Simulation summary

| Compound | Symmetry | Theory | Result |
|---|---|---|---|
| La2YIn | No. 139 | r2SCAN meta-GGA | real dielectric function ε1(633 nm) -6.6; optical dielectric constant (imaginary part, 633 nm) 23 |
| Tl2Pb3USe6 | C2/m | r2SCAN+rVV10 | average volume per atom 29.8 Å3/atom |